Simulation summary

r2SCAN with HSE06 band edges run on Ga₂Si₂O₇ (#14), Si_Ga, at the chemical potential limit most favorable to the defect (remark: further charges may be stable) finished: E_form (EF at midgap) = 0.46 eV
r2SCAN with HSE06 band edges run on orthorhombic potassium calcium fluoride (#62), Hᵢ, at the chemical potential limit most favorable to the defect finished: E_form (EF at midgap) = 0.95 eV
r2SCAN with HSE06 band edges run on Sr₃Ga₂P₄ (#15), Pᵢ, at the chemical potential limit most favorable to the defect finished: E_form (EF at midgap) = 1.14 eV
r2SCAN with HSE06 band edges run on cubic antiperovskite Na₃OCl, Clᵢ, at the chemical potential limit most favorable to the defect finished: E_form (EF at midgap) = 2.22 eV